Compound  Symmetry  Functional  Remark  E_mix (ref. BaSr3Zr2Ti2O12 and BaCa3Zr2Ti2O12, both R3m) [meV per atom]
BaSr2CaZr2Ti2O12  R3m  LAK  doubtful: it includes the strain energy of another functional's geometry  0.867